Simulation summary

crystal, space group, case, theory, result
ordered Ta0.6Nb0.4N, Cm, -, DFT-LDA, mean density of states in a window of roughly ±0.2 eV centred on E_F 0.068 states/eV per atom
WS2, -, "sheet, +1.6% biaxial strain in its plane", GFN1-xTB (tight binding), lowest zone-center optical phonon frequency (negative if imaginary) 302.2 cm⁻¹
ordered W0.5Mo0.5Se2, -, "freestanding sheet, in-plane uniaxial ε = +0.75%, ⊥ shortest lattice translation", PET-MAD-S 1.6 (machine-learned potential), total energy per atom referenced to zero strain 0.572 meV atom⁻¹; uniaxial stress (tension positive) 0.777 N/m
ordered Mg0.5Cd0.5S0.25Se0.25Te0.5, Pmm2, "(001) biaxial strain, ε = +0.5%", GGA-PBE, atomic volume 30.5 Å³/atom
ScInGa2S6, R3, -, SevenNet-0 (machine-learned potential), bulk modulus B_0 74 GPa
Ag2ZnPbS4, I-42m, -1.2% biaxial strain in the (100) plane, SevenNet-l3i5 (machine-learned potential), atomic volume 24.1 Å³/atom
NaAg, Fd-3m, on the lattice of NaIn, PW91, calculated band gap 0.00 eV
Sc3Ga2AlN6, P3m1, -, MACE-MPA-0 (machine-learned potential), atomic volume 12.9 Å³/atom